Simulation summary

At the HSE06@PBE level, a neutral S antisite on the Se site in HfSSe [P3m1] ((0001)-oriented, in-plane biaxial strain of +1%, supercell size 27 atoms) shows a calculated widest DOS gap near the Fermi level E$_{F}$ of 1.577 eV and a calculated HOMO-LUMO gap of 1.577 eV. At the PET-OMAD-S (machine-learned potential) level, Sc$_{4}$InB$_{2}$N$_{7}$ [Cm] shows an E$_{form}$ of -1.10 eV per atom. At the LDA level, the (0001) surface of PbTi3 [P63/mmc] (4.7 Å film) shows an E$_{surf}$ of 1.57 J/m². At the PBE+D3(BJ) level, a sheet of Bi$_{2}$Te$_{3}$ [R$\bar{3}$m] (3-layer) shows a conduction band minimum below the vacuum level of 4.46 eV. Experimentally, Bi2Te3 (R-3m) has an electron affinity of 5.2 eV. According to PBEsol, the (1 0 0) surface of Co$_{2}$Sb [P4/nmm] (film thickness 3.7 Å) has a net magnetization of 0.88 μB per atom. At the PBE+D3(BJ) level, NbSeSBr₂ [P1̄] shows a lowest zone-center optical phonon frequency (negative if imaginary) of 68.68 cm^-1. At the LDA level, the (111) surface of L12 Ni3Fe [Pm-3m] (4.1 Å film) (remark: doubtful: it includes the strain energy of another functional's geometry) shows an E$_{surf}$ of 2.53 J/m². According to LDA, N substituting for O in ZrO$_{2}$ [P4$_{2}$/nmc] (1 of 16 replaced) has an a-axis length of 3.582 Å, a cell length c of 5.074 Å, an average nearest-neighbor distance at the 10-coordinate dopant site of 2.430 Å and a ΔV$_{atom}$/V$_{atom}$ of 0.635 %.